{"formula": "hydroxylated wurtzite ZnO(0001) with a bridging OH density of 5.6 × 10¹⁴ cm⁻²", "case": "surface Zn atom (bonded to 3 O, and to N of the adsorbate; 1.2 Å below the adsorbate-free surface's top heavy atom; one of 2 alike) beside the adsorbed product of the step O-H* + Hf(NMe2)4 → O-Hf(NMe2)3* + HNMe2, adsorbed at an areal density of 0.92/nm²", "xc": "r2SCAN ΔSCF on r2SCAN+rVV10 geometries", "remark": "its lab check passed, but had no case like this; the slab has an unscreened polarization field; the slab's own field lowers the top's lines by roughly 0.2 eV against the substrate's; its calibration, in a metal, may not carry over; the product may have lower forms", "Zn 2p3/2 binding energy (referenced to the vacuum level of the adsorbate-free surface, calibrated to one measured line) [eV]": 1024.16}
{"formula": "hydroxylated monoclinic HfO2(001), with 7.6 bridging OH per nm²", "case": "Zn atom (in C2H5Zn; bonded to C, and to 3 O of the surface) of the adsorbed product of the step O-H* + ZnEt2 → O-ZnEt* + C2H6, coverage 0.95 per nm²", "xc": "PBEsol ΔSCF on r2SCAN+rVV10 geometries", "remark": "its lab check passed, but had no case like this; its calibration, in a metal, may not carry over; the product may have lower forms", "Zn 2p3/2 binding energy (referenced to the vacuum level of the adsorbate-free surface, calibrated to one measured line) [eV]": 1026.28}
{"formula": "diamond(111), with one H on each top C atom", "case": "Zn atom (in C2H5Zn; bonded to C, and to C of the surface) of the adsorbed product of the step C-H* + ZnEt2 → C-ZnEt* + C2H6, coverage 1.14 per nm²", "xc": "PBEsol ΔSCF on r2SCAN+rVV10 geometries", "remark": "its lab check passed, but had no case like this; its calibration, in a metal, may not carry over; the product may have lower forms", "Zn 2p3/2 binding energy (referenced to the vacuum level of the adsorbate-free surface, calibrated to one measured line) [eV]": 1026.26}
{"formula": "Si0.5Ge0.5(100), with OH on each dimer's Si and H on its Ge, on alternate sides of the row", "case": "Zn atom (in C2H5Zn; bonded to C, and to O and Ge of the surface) of reacted ZnEt2 (split into C2H5Zn (on Ge and O) and C2H5 (on Si)), coverage 0.82 per nm²", "xc": "HSE06 ΔSCF on r2SCAN+rVV10 geometries", "remark": "its lab check passed, but had no case like this; one random arrangement of the alloy; its calibration, in a metal, may not carry over; other products may be lower", "Zn 2p3/2 binding energy (referenced to the vacuum level of the adsorbate-free surface, calibrated to one measured line) [eV]": 1026.48}